Calculated properties

Y$_{2}$VO$_{5}$ [#15] by derived from Berry phases for the Born charges (r2SCAN+U) → maximum principal-axis Born charge Z* for V 4.90 e
Ba$_{2}$V$_{3}$O$_{9}$ [#4] by derived from Berry phases for the Born charges (r2SCAN+U) → maximum principal-axis Born charge Z* for V 5.62 e
BaV$_{4}$O$_{9}$ [#13] by derived from Berry phases for the Born charges (r2SCAN+U) → maximum principal-axis Born charge Z* for V 5.76 e
β-VO(SO4) [Pnma] by derived from Berry phases for the Born charges (r2SCAN+U) → maximum principal-axis Born charge Z* for V 5.68 e
SnVO4 [I41md] by derived from Berry phases for the Born charges (r2SCAN+U) → maximum principal-axis Born charge Z* for V 7.61 e
AgV$_{2}$O$_{6}$ [#2] by derived from Berry phases for the Born charges (r2SCAN) → maximum principal-axis Born charge Z* for V 6.97 e
MgVO$_{2}$ [#166] by derived from Berry phases for the Born charges (r2SCAN+U) → maximum principal-axis Born charge Z* for V 1.89 e
SrV$_{2}$O$_{5}$ [#59] by derived from Berry phases for the Born charges (r2SCAN+U) → maximum principal-axis Born charge Z* for V 4.04 e
Mg$_{2}$VO$_{3}$ [#164] by derived from Berry phases for the Born charges (r2SCAN+U) → maximum principal-axis Born charge Z* for V 1.89 e